First-principles data

| compound | system | theory | remark | result |
|---|---|---|---|---|
| Al(iPr-amd)(C2H5)* on the mixed Al/Co termination of CoAl(110) | iPr-amd: N,N'-diisopropylacetamidinate | rev-vdW-DF2 | - | net QTAIM charge on the adsorbate 0.40 e; ΔΦ upon adsorption (1 adsorbate per 1.6 nm²) -1.00 eV; highest harmonic vibrational frequency of the adsorbate 3037 cm^-1 |
| Si(111), with one OH on each top Si atom | band of the Si-O stretch of OH bonded to Si (mixed with the motion of the slab's own bonds; one mode per cell), 1.2 nm² cell | GGA-PBEsol | an idealized termination | ω_harm 837 cm^-1 |